First-principles data

Task: estimate the optB86b-vdW result for HfZrTiTe3S3 (space group P1, triclinic) (remark: doubtful: it includes the strain energy of another functional's geometry).
Answer: ΔEf -1.2 eV per atom

Task: estimate the DFT-PBEsol result for YCu3Si2 (space group Cmmm).
Answer: ΔEf -0.4 eV per atom

Q: What does DFT-r2SCAN give for LuScGe2 (space group Amm2, orthorhombic)?
A: The ΔEf is -0.9 eV per atom.

Task: estimate the BEEF-vdW result for InGa3Sb3As (space group P3m1, trigonal).
Answer: ΔEf -0.1 eV per atom

Task: estimate the DFT-r2SCAN result for CsK3AuCl3 (space group Pm-3m, cubic).
Answer: ΔEf -1.7 eV per atom

Task: estimate the DFT (LDA) result for Ti2RuPtGa2 (space group P-6m2, hexagonal).
Answer: ΔEf -0.7 eV per atom

Task: estimate the DFT-PBEsol result for Pt2CuAl (space group Pmmm, orthorhombic).
Answer: ΔEf -0.7 eV per atom

Task: estimate the DFT-r2SCAN result for VFe3 (space group I4/mmm, tetragonal) (remark: doubtful).
Answer: ΔEf 0.0 eV per atom

Task: estimate the DFT (LDA) result for TaSnSe2 (space group P-6m2).
Answer: ΔEf -0.7 eV per atom

Q: What does DFT-HSE06 give for W2NbIr (space group Ama2, orthorhombic)?
A: The ΔEf is -0.2 eV per atom.

Q: What does DFT (LDA) give for ZrTiVS6 (space group P3m1, trigonal) (remark: doubtful: it includes the strain energy of another functional's geometry)?
A: The ΔEf is -1.3 eV per atom.

Task: estimate the DFT-r2SCAN result for Mg4ZnS4Te (space group I-4, tetragonal).
Answer: ΔEf -1.4 eV per atom

Task: estimate the PET-OMAD-S (machine-learned potential) result for L10 VPt.
Answer: ΔEf -0.6 eV per atom

Q: What does DFT-r2SCAN give for YSc2In3N6 (space group P-3m1, trigonal)?
A: The ΔEf is -1.0 eV per atom.

Q: What does PET-OMAD-S (machine-learned potential) give for Hf3ZrCN3 (space group Pmm2, orthorhombic)?
A: The ΔEf is -1.8 eV per atom.

Task: estimate the DFT-HSE06 result for Ca2NiPtIn4 (space group Amm2, orthorhombic).
Answer: ΔEf -0.6 eV per atom

Task: estimate the DFT-r2SCAN result for Cs3RbH4Se4 (space group P1).
Answer: ΔEf -0.8 eV per atom

Task: estimate the r²SCAN+D3(BJ) result for NbWSSe3 (space group P3m1, trigonal).
Answer: ΔEf -0.9 eV per atom

Task: estimate the DFT (LDA) result for Sr2SnF8 (space group C2/m, monoclinic).
Answer: ΔEf -3.5 eV per atom

Task: estimate the WC result for ZrTi2N3 (space group P4/mmm) (remark: doubtful: it includes the strain energy of another functional's geometry).
Answer: ΔEf -2.1 eV per atom

Q: What does BEEF-vdW give for Cs2OsO2Cl4 (space group C2/m, monoclinic)?
A: The ΔEf is -1.4 eV per atom.

Task: estimate the DFT-PBEsol result for NaNCO (space group R-3, rhombohedral).
Answer: ΔEf -0.2 eV per atom

Q: What does LDA+SOC give for ZnIr2Sn2 (space group P-3m1, trigonal) (remark: doubtful: it includes the strain energy of another functional's geometry)?
A: The ΔEf is -0.2 eV per atom.

Q: What does N12 give for HfW2O8 (space group P-3m1, trigonal) (remark: doubtful: it includes the strain energy of another functional's geometry)?
A: The ΔEf is -2.5 eV per atom.